First-principles data

compound, space group, case, method, result
intermetallic Na₂AgBi, #63, -, DFT (r2SCAN), minimum optical phonon frequency ω_min at the Γ point (imaginary modes negative) 42.31 cm-1
AlB₇N₈, #156, -0.5% biaxial strain in the (0001) plane, DFT (r2SCAN), minimum optical phonon frequency ω_min at the Γ point (imaginary modes negative) 134.7 cm-1; mean κ_lat (T = 300 K) 270.2 W/(m K); basal-plane (⊥ c) lattice thermal conductivity at T = 300 K 344.6 W/(m K); c-axis κ_lat at 300 K 121.2 W/(m K); average lattice thermal conductivity of the isotopically pure crystal at 300 K 365.1 W/(m K)
Li3BiSe4, Cmmm, -, HSEsol, minimum optical phonon frequency ω_min at the Γ point (imaginary modes negative) 44.03 cm-1
InGaAl2N4, Pmm2, -, DFT (r2SCAN), minimum optical phonon frequency ω_min at the Γ point (imaginary modes negative) 123.6 cm-1; mean κ_lat (T = 300 K) 85.75 W/(m K); average lattice thermal conductivity of the isotopically pure crystal at 300 K 87.53 W/(m K)
cesium lithium telluride (CsLiTe), #187, -, PBEsol+D3(BJ), minimum optical phonon frequency ω_min at the Γ point (imaginary modes negative) 74.18 cm-1
Sr2CuAl, R3m, on the lattice of Sr2PtAl, PET-OMat-S (machine-learned potential), minimum optical phonon frequency ω_min at the Γ point (imaginary modes negative) 61.33 cm-1
M'-YTaO₄, #13, +3% shear strain between [010] and [100], DFT (r2SCAN), minimum optical phonon frequency ω_min at the Γ point (imaginary modes negative) 118.1 cm-1
Al₄NP₃, #160, -, DFT (r2SCAN), minimum optical phonon frequency ω_min at the Γ point (imaginary modes negative) 89.00 cm-1